Within r2SCAN+rVV10, K4HgAs2 in R-3m is found to have a Vzz(As) of 15.1 ×10²¹ V/m², an arsenic electric field gradient (EFG) asymmetry parameter of 0.00, an abs(CQ) for As of 114 MHz and a highest ν_NQR(As) of 56.9 MHz.
Within r2SCAN+rVV10 shifted to the HSE06 gap, C21H16FN in P-1 is found to have a static index of refraction (electronic only) of 1.86, an electronic dielectric constant of 3.45, an index of refraction n for 589 nm light of 1.94, a static electronic birefringence of 0.385, a birefringence at a wavelength of 589 nm of 0.462 and a reciprocal dispersive power of 14.
Rb2CuAuBr2Cl4 in I4/mmm was studied in HSE06 hybrid DFT, where its theoretical E_gap equals 0.58 eV.
Within r2SCAN meta-GGA, Ca2Au3Zn in Pmm2 is found to have an absorptive part of the interband relative permittivity at 0.5 eV of 47, an absorptive part of the interband relative permittivity at 0.75 eV of 25, an absorptive part of the interband relative permittivity at 1 eV of 12, an absorptive part of the interband relative permittivity at 1.25 eV of 10, an absorptive part of the interband relative permittivity at 1.5 eV of 12 and an absorptive part of the interband relative permittivity at 2 eV of 9.7.
Y4C7 in P21/c was studied in r2SCAN meta-GGA, where its elastic stiffness C11 equals 208 GPa, its elastic stiffness C12 equals 76.7 GPa, its elastic stiffness C13 equals 58.5 GPa, its elastic stiffness C22 equals 269 GPa, its elastic stiffness C23 equals 68.6 GPa and its elastic stiffness C33 equals 213 GPa.
Within r2SCAN+rVV10, CsNaAsCl6 in P312 is found to have an abs(CQ) for Na of 1.07 MHz, a highest ν_NQR(Na) of 0.537 MHz, a Vzz(As) of -0.072 ×10²¹ V/m², an arsenic electric field gradient (EFG) asymmetry parameter of 0.00, an abs(CQ) for As of 0.540 MHz and a highest ν_NQR(As) of 0.270 MHz.
Within r2SCAN meta-GGA, Tb4IrIn in F-43m is found to have a lightness (L*) of 75, an a* of -2, a colour coordinate b* of -5 and a chroma C* of 6.
Within r2SCAN meta-GGA, V7W2Mo2 in C2/m is found to have an occupation n_3d per V atom of 3.9, a DOS-weighted average of E − EF over occupied V 3d states of -1.52 eV, an occupation n_5d per W atom of 5.1, a DOS-weighted average of E − EF over occupied W 5d states of -2.29 eV, an occupation n_4d per Mo atom of 5.4 and a DOS-weighted average of E − EF over occupied Mo 4d states of -2.21 eV.